DFT results

* ordered Hf₀.₅Zr₀.₅N (space group P4/mmm), keeping the HfZrC₂ lattice: DFT-PBE in-plane ρλ product 6.964 10⁻¹⁶ Ω m², ρ0λ along c 6.979 10⁻¹⁶ Ω m²
* Ru-Ni compound Ru₂Ni (space group P-3m1): DFT-PBE in-plane ρλ product 3.971 10⁻¹⁶ Ω m², ρ0λ along c 5.863 10⁻¹⁶ Ω m², Hill-averaged Poisson ratio 0.281, longitudinal wave velocity of the polycrystalline aggregate 6.249 km s⁻¹, S-wave velocity of the polycrystalline material 3.447 km s⁻¹, elastic Debye temperature θD 485.8 K